DFT results

According to r²SCAN+rVV10, Cu3Si surface alloy on Cu(100), confined to the top layer (remark: the added element's arrangement is assumed) has a d-band centre of top-layer Cu relative to the Fermi level of -2.78 eV.